A (010) slab of PbTe2 (Pnnm) (slab thickness = 11.8 Å) was studied in r²SCAN, where its ionization potential equals 4.39 eV.
Within HSE06, a neutral Li interstitial in Sc2FeS4 (I41/amd) (28-atom cell) is found to have a density of states within about 0.4 eV of the Fermi level of 0.003 states/eV per atom, a net spin moment of the cell of 15 μB and a largest spin moment on one atom of 3.450 μB.
Within r2SCAN+D3(BJ), InB3N3P (Amm2) (remark: doubtful) is found to have a density of states within about 0.4 eV of the Fermi level of 0.189 states/eV per atom.
Within BEEF-vdW, a (001) slab of Sn3HgSbAs (P21/m) (slab thickness = 8.9 Å) is found to have a calculated band gap of 0.00 eV.
A neutral C vacancy defect (site 1 of 4) in Ta4Hf3C7 (C2/m) (supercell of 42 atoms) was studied in PBEsol, where its density of states within about 0.4 eV of the Fermi level equals 0.239 states/eV per atom.
Cd3Mg3STe5 (P3m1) was studied in PBE0, where its calculated widest gap near the Fermi level equals 2.101 eV and its calculated gap between filled and empty levels equals 2.101 eV.
Within r²SCAN, the (110) surface of TaPtCuZn (F-43m) (17.4 Å film) is found to have a calculated band gap of 0.00 eV.
Within PBEsol, HgCu2GeS2Te2 (Fmm2) is found to have an elastic Debye temperature of 216.2 K.
Neutral Ga on the Hf site in Hf2GaRbO6 (P4/mmm) (supercell of 30 atoms) was studied in TPSS, where its calculated widest gap near the Fermi level equals 1.802 eV and its calculated gap between filled and empty levels equals 0.000 eV.
Ag substituting for Ru in RuO2 (Pa-3) (1 in 8) was studied in LDA (remark: doubtful: it includes the strain energy of another functional's geometry), where its substitution energy equals 3.12 eV.
A (11-20) slab of ordered Ga0.5Al0.5Bi (R3m) (slab thickness = 11.2 Å) was studied in PBEsol, where its electron affinity equals 4.10 eV.
The neutral Al self-interstitial in AlAuLu (P31m) (supercell of 27 atoms) was studied in PBEsol, where its density of states within about 0.4 eV of the Fermi level equals 0.346 states/eV per atom.
Within HSEsol, a (110) slab of nickel monoboride (NiB) (I41/amd) (slab thickness = 6.2 Å) is found to have a work function of 5.62 eV.
Within PBEsol, InZnZr2 (I4/mmm) (remark: without LO-TO splitting) is found to have a highest zone-center phonon frequency of 214 cm⁻¹.
A neutral Rh vacancy defect in ZnRhY6 (C2/m) (32-atom cell, chemical potentials of the pure elements) was studied in PET-OMat-S (machine-learned potential), where its formation energy equals 2.07 eV.
Within PBEsol, Sr3Sc2O5Te (P4/mmm) is found to have a formation energy of -3.02 eV per atom.